Simulation summary

| formula | symmetry | method | total-energy difference E − E_P3m1 [meV atom⁻¹] |
|---|---|---|---|
| ZrSSe | P63mc | LDA | 9.16 |
| ordered MgS₀.₅Te₀.₅ | I-42d | PBEsol | -31.62 |
| AgGaS2 | R3m | r2SCAN | 31.54 |